Computed values

According to rev-vdW-DF2, ordered Ge0.2Si0.8C (R3m) (at 0.5 gigapascals) has a DOS near E_F (about ±0.2 eV) of 0.171 states/eV per atom.
According to vdW-DF2, alpha-Zr (P63/mmc) has a softest optical mode frequency at q = 0 (negative if unstable) of 73.08 cm-1.
At the PBE+U level, Y2Mn2O7 (Fd-3m) (↑↓↑↓ spin stacking of (001) planes) (remark: doubtful: it includes the strain energy of another functional's geometry) shows an energy relative to the FM-initialized state of 40.42 meV per Mn atom.
At the r2SCAN level, Ba2Bi2O5 (P21/c) (+1.2% isotropic strain within the (001) plane) shows an atomic volume of 19 Å³ per atom.